Simulation summary

crystal & symmetry & case & measured & method & result \\
\hline
cubic trihafnium tetranitride (Hf3N4) & #220 & - & - & PET-OMat-S (machine-learned potential) & shear modulus (Hill average) 30.04 GPa; Young's modulus (Hill average) 84.29 GPa; elastic constant C11 164.4 GPa; elastic constant C12 134.9 GPa; elastic constant C44 48.21 GPa; Poisson's ratio (Hill average) 0.403 \\
tetragonal KLaHf2O6(100) surface & #121 & slab thickness = 5.7 Å & - & GGA-PBE & electron affinity 1.09 eV \\
Sc2Sb2S3Te3 & Cm & sheet, 2 layers & - & LDA & electron affinity 4.52 eV \\
SnSi2CGe2 & Imm2 & - & - & GGA-PBEsol & formation energy 0.36 eV per atom \\
theta-aluminium oxide(100) surface & #12 & slab thickness = 17.4 Å & bulk Al2O3 (θ, C2/m): band gap 7.4 eV & r2SCAN+D3(BJ)-ATM & calculated band gap 5.27 eV \\
Fe3C & Pnma & - & - & GGA-PBE & density of states within about 0.4 eV of the Fermi level 0.928 states/eV per atom; spin polarisation near the Fermi level -7.20 %; largest spin moment on one atom 1.858 μB \\
α-quartz BeF2 & P3121 & (0001) surface, 7.0 Å film & - & GGA-PBEsol & ionization potential 9.66 eV \\
Hf2Te3S3 & - & neutral Te antisite on the S site (Te_S) (site 1 of 3) in a sheet, biaxial strain ε_∥ = +1%, cell size 32 atoms, pure-element references & - & r²SCAN & formation energy 0.53 eV \\
CaZnF4 & Cmmm & (010) surface, 7.1 Å film & - & GGA-PBEsol & electron affinity 3.27 eV \\
tetragonal In3PAs2(100) surface & #119 & slab thickness = 8.5 Å & - & revTPSS & electron affinity 3.93 eV \\
tetragonal Na3BiO4(100) surface & #121 & slab thickness = 13.1 Å & - & GGA-PBE & surface energy 0.68 J/m² \\
orthorhombic Fe3CoB2(110) surface & #42 & slab thickness = 5.3 Å & - & LDA & density of states within about 0.2 eV of the Fermi level 0.874 states/eV per atom; spin polarisation near the Fermi level -37.74 %; largest spin moment on one atom 2.304 μB \\